{"compound": "a-SiO2 surface with OH coverage of 4.1 nm⁻²", "system": "etch step (*O)SiF3 + PF3(g) → *OPF2 + SiF4(g) (PF3 breaking the last Si-O back bond; once the site has reacted with 2 HF), scission of the 1.60 Å bond at the Si with starting bonds Si-F 1.56, 1.57, 1.57 Å and Si-O 1.60 Å, in-plane cell area 1.45 nm²", "method": "transition-state theory on r2SCAN+rVV10", "remark": "this method missed its lab check on barriers; a higher saddle may lie on the way; one patch of a glass that a learned potential made; one site of one small amorphous model; the surface is metastable, as it has a lower form", "log10 of the rate of crossing the barrier in s⁻¹ (from the gas at 1 Torr, per free site, 25 °C)": -23.5, "log10 of the rate of crossing the barrier in s⁻¹ (from the gas at 1 Torr, per free site, 250 °C)": -13.2, "log10 of the rate of crossing the barrier in s⁻¹ (from the gas at 1 Torr, per free site, 600 °C)": -7.5, "log10 of the rate constant of crossing the barrier in s⁻¹ (from the adsorbed state, 25 °C)": -18.2, "log10 of the rate constant of crossing the barrier in s⁻¹ (from the adsorbed state, 250 °C)": -5.4, "log10 of the rate constant of crossing the barrier in s⁻¹ (from the adsorbed state, 600 °C)": 1.3}
{"compound": "otherwise saturated H/Si(001)-(2×1) surface", "system": "reaction B(CH3)3(g) → B(CH3)2* + CH3* (dissociative adsorption) at the two atoms of one dimer (bare Si and bare Si), simulation cell of area 2.36 nm²", "method": "transition-state theory on HSE06-D3(BJ)//r2SCAN+rVV10 with a ωB97M-V cluster correction", "remark": "r2SCAN+rVV10 missed its lab check on barriers", "log10 of the rate of crossing the barrier in s⁻¹ (from the gas at 1 Torr, per free site, 400 °C)": 2.2, "log10 of the rate of crossing the barrier in s⁻¹ (from the gas at 1 Torr, per free site, 600 °C)": 1.7, "log10 of the rate of crossing the barrier in s⁻¹ (from the gas at 1 Torr, per free site, 800 °C)": 1.5, "log10 of the rate of crossing the barrier in s⁻¹ (from the gas at 1 Torr, per free site, 1000 °C)": 1.3}